Simulation summary

low-density amorphous InGaZnO4 (4.75 g/cm³), O atom (neighbours Ga at 1.82 Å (which has 4 O), Zn at 1.98 Å (4 O), In at 2.15 Å (3 O); 3.28 Å from the defect) at an O vacancy holding one H (charge 0; as H on metal; the missing O was bonded to 1 Ga and 2 Zn; nearest metals Ga at 1.7 Å, Zn at 2.8 Å, Zn at 2.8 Å, In at 3.0 Å and In at 3.6 Å)
functional: r2SCAN
remark: a learned potential made the glass; this form is never the stable one in HSE06
s-orbital spin population in the atom's PAW sphere: 0.007 electrons
p-electron spin moment of the atom within its PAW sphere: 0.074 electrons